formula & symmetry & theory & result \\
\hline
TlSb$_{3}$F$_{18}$ & P$\bar{3}$, trigonal & r2SCAN+rVV10 & bulk over shear modulus 2.01; longitudinal sound speed 2.73 km/s; transverse sound speed 1.49 km/s; mean sound speed 1.66 km/s; Debye temperature 204 K; minimum lattice thermal conductivity 0.54 W/(m K) \\
La$_{5}$Pd$_{2}$Sn & I4/mcm, tetragonal & DFT (r2SCAN) & nearest neighbours (La–Pd) 3.13 Å; nearest neighbours (La–Sn) 3.47 Å \\